Calculated properties

Within rev-vdW-DF2, the decomposition of adsorbed HfBr3 to adsorbed HfBr2 and adsorbed Br on silicon-terminated HfSi(210) (indexed with b < c < a) (remark: the saddle has no imaginary mode on a rigid slab) is found to have a Hf-Br distance in the transition state (breaking bond) of 3.74 Å, a net Bader charge on the adsorbate in the transition state of -0.52 e and a zero-point correction to the forward barrier of -0.01 eV.